Computed values

| Compound | Symmetry | Theory | Result |
|---|---|---|---|
| Mg2CdTeSe2 | Cmc21 | HSE06 | calculated direct band gap 2.77 eV |
| Mg₂Ti₅C₃ | R3̄m | r2SCAN+DMFT at 600 K with a fixed double counting, paramagnetic | paramagnetic DMFT band gap 0.0 eV; mass renormalisation factor within DMFT 1.11; DMFT-calculated electronic heat capacity coefficient per f.u. 11.3 mJ/(mol K²); maximum instantaneous local moment along a single axis (DMFT) 1.57 μB; largest PM-state long-lived site magnetic moment along one axis calculated with DMFT 0.11 μB |
| Rh2FeGa | Fm-3m | PBEsol+DMFT at 600 K with a fixed double counting | magnetic-ion character at the poorer band edge in DMFT, set to 0 if gapless or if a wide band determines the gap 0.00 %; mean long-time local moment on iron in dynamical mean-field theory 3.00 μB |
| Nb₃Al₃C | Fd3̄m | r2SCAN | modulus of rigidity 120 GPa; Young's modulus E 297 GPa |
| HfTi₂C | Cmmm | r2SCAN | V/N 15.6 A^3/atom |
| MgB2O4 | C2/c | r2SCAN | theoretical density 3.33 g/cm3; energy above the lowest-energy combination of other phases 34 meV/atom; cohesive energy 6.36 eV atom⁻¹ |
| CaCuBi | F-43m | the relaxation of a second structure type (r2SCAN) | DFT bandgap change ΔEg on going to the ZrBeSi-type phase 0.00 eV; volume difference of the ZrBeSi-type polymorph relative to the original structure 1.7 % |
| LaMgGa | P6̄2m | r2SCAN+rVV10 | B0 54 GPa |